Calculated properties

At the DFT (r2SCAN) level, Pb2B5O9I [Pnn2] shows an electron occupation of the 6s subshell per lead atom of 1.9, a barycentre of the filled part of the Pb 6s band referenced to the valence band edge Ev of -5.75 eV, an electron occupation of the 6p subshell per lead atom of 1.0, a barycentre of the filled part of the Pb 6p band referenced to the valence band edge Ev of -3.08 eV, an electron occupation of the 2p subshell per boron atom of 1.1 and a barycentre of the filled part of the B 2p band referenced to the valence band edge Ev of -5.94 eV.
According to DFT (r2SCAN), Al8Co2Ce [Pbam] has an electron occupation of the 5d subshell per cerium atom of 2.5, a band center ε_5d − EF of occupied Ce states of -2.98 eV, an electron occupation of the 4f subshell per cerium atom of 1.2, a band center ε_4f − EF of occupied Ce states of -0.45 eV, an electron occupation of the 3d subshell per cobalt atom of 8.1 and a band center ε_3d − EF of occupied Co states of -2.17 eV.
According to DFT (r2SCAN), InRa2SbO6 [Fm-3m] has an electron occupation of the 5s subshell per indium atom of 0.5, a barycentre of the filled part of the In 5s band referenced to the valence band edge Ev of -5.61 eV, an electron occupation of the 5p subshell per indium atom of 0.8, a barycentre of the filled part of the In 5p band referenced to the valence band edge Ev of -3.87 eV, an electron occupation of the 5s subshell per antimony atom of 0.7 and a barycentre of the filled part of the Sb 5s band referenced to the valence band edge Ev of -7.65 eV.
According to DFT (r2SCAN), Ac2BiHO [I-4m2] has an electron occupation of the 6p subshell per bismuth atom of 3.6, a band center ε_6p − EF of occupied Bi states of -1.53 eV, an electron occupation of the 2p subshell per oxygen atom of 4.7, a band center ε_2p − EF of occupied O states of -4.30 eV, an electron occupation of the 1s subshell per hydrogen atom of 1.0 and a band center ε_1s − EF of occupied H states of -4.67 eV.
According to DFT (r2SCAN), Sc3Al [Immm] has an electron occupation of the 3d subshell per scandium atom of 1.9, a band center ε_3d − EF of occupied Sc states of -1.09 eV, an electron occupation of the 3p subshell per aluminum atom of 2.7 and a band center ε_3p − EF of occupied Al states of -2.05 eV.
According to r2SCAN+rVV10, IBr4 [P1] has an electron occupation of the 5p subshell per iodine atom of 4.5, a barycentre of the filled part of the I 5p band referenced to the valence band edge Ev of -2.82 eV, an electron occupation of the 4p subshell per bromine atom of 5.1 and a barycentre of the filled part of the Br 4p band referenced to the valence band edge Ev of -2.01 eV.
At the DFT (r2SCAN) level, Cd3LaP3 [P63/mmc] shows an electron occupation of the 5d subshell per lanthanum atom of 2.0, an electron occupation of the 4f subshell per lanthanum atom of 0.2, a barycentre of the filled part of the La 4f band referenced to the valence band edge Ev of -1.80 eV, an electron occupation of the 4d subshell per cadmium atom of 10, a barycentre of the filled part of the Cd 4d band referenced to the valence band edge Ev of -8.90 eV and an electron occupation of the 3p subshell per phosphorus atom of 4.4.
According to DFT (r2SCAN), GaNiMn6N2 [Fm-3m] has an electron occupation of the 3d subshell per manganese atom of 5.6, a band center ε_3d − EF of occupied Mn states of -2.91 eV, an electron occupation of the 3d subshell per nickel atom of 8.8, a band center ε_3d − EF of occupied Ni states of -1.92 eV, an electron occupation of the 4s subshell per gallium atom of 1.3 and a band center ε_4s − EF of occupied Ga states of -7.72 eV.
At the r2SCAN+U level, AgMnInCl6 [P42nm] shows an electron occupation of the 4d subshell per silver atom of 9.9, a barycentre of the filled part of the Ag 4d band referenced to the valence band edge Ev of -1.56 eV, an electron occupation of the 3d subshell per manganese atom of 5.2, a barycentre of the filled part of the Mn 3d band referenced to the valence band edge Ev of -3.34 eV, an electron occupation of the 5s subshell per indium atom of 0.8 and a barycentre of the filled part of the In 5s band referenced to the valence band edge Ev of -7.28 eV.
According to DFT (r2SCAN), CrZrSi2 [Pbam] has an electron occupation of the 4d subshell per zirconium atom of 3.2, a band center ε_4d − EF of occupied Zr states of -2.67 eV, an electron occupation of the 3d subshell per chromium atom of 5.3, a band center ε_3d − EF of occupied Cr states of -2.30 eV, an electron occupation of the 3p subshell per silicon atom of 2.8 and a band center ε_3p − EF of occupied Si states of -3.64 eV.
At the r2SCAN+rVV10 level, La3SeS2 [Immm] shows an electron occupation of the 5d subshell per lanthanum atom of 2.1, an electron occupation of the 4f subshell per lanthanum atom of 0.2, a band center ε_4f − EF of occupied La states of -2.37 eV, an electron occupation of the 4p subshell per selenium atom of 4.4, a band center ε_4p − EF of occupied Se states of -4.44 eV and an electron occupation of the 3p subshell per sulfur atom of 4.5.
At the r2SCAN+rVV10 level, C27H26O5S [P1] shows an electron occupation of the 2p subshell per carbon atom of 2.8, a barycentre of the filled part of the C 2p band referenced to the valence band edge Ev of -4.92 eV, an electron occupation of the 1s subshell per hydrogen atom of 0.7, a barycentre of the filled part of the H 1s band referenced to the valence band edge Ev of -5.54 eV, an electron occupation of the 2p subshell per oxygen atom of 4.3 and a barycentre of the filled part of the O 2p band referenced to the valence band edge Ev of -4.07 eV.
According to r2SCAN+rVV10, C17H11IN6 [Cc] has an electron occupation of the 2p subshell per carbon atom of 2.6, a barycentre of the filled part of the C 2p band referenced to the valence band edge Ev of -5.93 eV, an electron occupation of the 1s subshell per hydrogen atom of 0.7, a barycentre of the filled part of the H 1s band referenced to the valence band edge Ev of -6.40 eV, an electron occupation of the 2p subshell per nitrogen atom of 3.3 and a barycentre of the filled part of the N 2p band referenced to the valence band edge Ev of -4.69 eV.
According to r2SCAN+rVV10, C14H13N3O2S [P-1] has an electron occupation of the 2p subshell per carbon atom of 2.7, a barycentre of the filled part of the C 2p band referenced to the valence band edge Ev of -5.22 eV, an electron occupation of the 1s subshell per hydrogen atom of 0.7, a barycentre of the filled part of the H 1s band referenced to the valence band edge Ev of -5.49 eV, an electron occupation of the 2p subshell per oxygen atom of 4.4 and a barycentre of the filled part of the O 2p band referenced to the valence band edge Ev of -3.93 eV.
At the r2SCAN+rVV10 level, NiLa4Se3 [P2/c] shows an electron occupation of the 5d subshell per lanthanum atom of 2.1, a band center ε_5d − EF of occupied La states of -2.52 eV, an electron occupation of the 4f subshell per lanthanum atom of 0.2, a band center ε_4f − EF of occupied La states of -2.25 eV, an electron occupation of the 3d subshell per nickel atom of 8.8 and a band center ε_3d − EF of occupied Ni states of -1.98 eV.
At the DFT (r2SCAN) level, SnRuCoZr [F-43m] shows an electron occupation of the 4d subshell per zirconium atom of 3.1, a band center ε_4d − EF of occupied Zr states of -2.72 eV, an electron occupation of the 3d subshell per cobalt atom of 7.9, a band center ε_3d − EF of occupied Co states of -2.20 eV, an electron occupation of the 4d subshell per ruthenium atom of 7.6 and a band center ε_4d − EF of occupied Ru states of -2.33 eV.
According to DFT (r2SCAN), VHfGe [P4/nmm] has an electron occupation of the 4p subshell per germanium atom of 3.2 and a band center ε_4p − EF of occupied Ge states of -3.32 eV.
According to DFT (r2SCAN), AlScY2C [P4/mmm] has an electron occupation of the 4d subshell per yttrium atom of 2.0, a band center ε_4d − EF of occupied Y states of -1.84 eV, an electron occupation of the 3d subshell per scandium atom of 1.6, a band center ε_3d − EF of occupied Sc states of -1.62 eV, an electron occupation of the 3p subshell per aluminum atom of 2.7 and a band center ε_3p − EF of occupied Al states of -1.14 eV.
According to r2SCAN+rVV10, Gd4OsBr4 [C2/c] has an electron occupation of the 5d subshell per gadolinium atom of 2.0, a barycentre of the filled part of the Gd 5d band referenced to the valence band edge Ev of -2.75 eV, an electron occupation of the 4f subshell per gadolinium atom of 7.1, a barycentre of the filled part of the Gd 4f band referenced to the valence band edge Ev of -5.96 eV, an electron occupation of the 5d subshell per osmium atom of 6.9 and a barycentre of the filled part of the Os 5d band referenced to the valence band edge Ev of -2.52 eV.
According to r2SCAN+rVV10, N2H8InF5 [C2/c] has an electron occupation of the 5p subshell per indium atom of 0.5, a barycentre of the filled part of the In 5p band referenced to the valence band edge Ev of -2.04 eV, an electron occupation of the 2p subshell per fluorine atom of 5.7 and a barycentre of the filled part of the F 2p band referenced to the valence band edge Ev of -0.98 eV.
According to DFT (r2SCAN), RhCeSi3 [I4mm] has an electron occupation of the 3p subshell per silicon atom of 2.6 and a band center ε_3p − EF of occupied Si states of -3.92 eV.
According to r2SCAN+rVV10, Sr6Ge2ON [Fm-3m] has an electron occupation of the 4s subshell per germanium atom of 1.7, a band center ε_4s − EF of occupied Ge states of -6.89 eV, an electron occupation of the 4p subshell per germanium atom of 4.2, a band center ε_4p − EF of occupied Ge states of -0.58 eV, an electron occupation of the 2p subshell per oxygen atom of 5.4 and a band center ε_2p − EF of occupied O states of -3.42 eV.
According to DFT (r2SCAN), V2Ru [Cmcm] has an electron occupation of the 3d subshell per vanadium atom of 3.9, a band center ε_3d − EF of occupied V states of -2.19 eV, an electron occupation of the 4d subshell per ruthenium atom of 7.3 and a band center ε_4d − EF of occupied Ru states of -3.52 eV.
At the r2SCAN+rVV10 level, C6H4Ag2N4 [P21/c] shows an electron occupation of the 4d subshell per silver atom of 9.7, a barycentre of the filled part of the Ag 4d band referenced to the valence band edge Ev of -3.30 eV, an electron occupation of the 2p subshell per carbon atom of 2.8, a barycentre of the filled part of the C 2p band referenced to the valence band edge Ev of -5.36 eV, an electron occupation of the 2p subshell per nitrogen atom of 3.4 and a barycentre of the filled part of the N 2p band referenced to the valence band edge Ev of -5.02 eV.